Calculated properties

Crystal & System & Method & Remark & ΔE$_{B}$(Ti 2p3/2) relative to the substrate line [eV] \\
\hline
bare TiN(100) & surface Ti atom (bonded to 5 N, and to C of the adsorbate; 0.1 Å below the adsorbate-free surface's top heavy atom; one of 4 alike) beside reacted CF (split into C (on N and Ti) and F (on Ti)), coverage 0.86 per nm² & PBEsol ΔSCF on r2SCAN+rVV10 geometries & its lab check passed, but had no case like this; other products may be lower & 0.10 \\